DFT results

With hybrid DFT (HSE06), we obtain for a (110)-oriented surface of V2Sn (I4/mmm) (film 11.4 angstroms in thickness) a D(E) averaged from about 0.2 eV below to about 0.2 eV above EF of 0.532 states/eV per atom.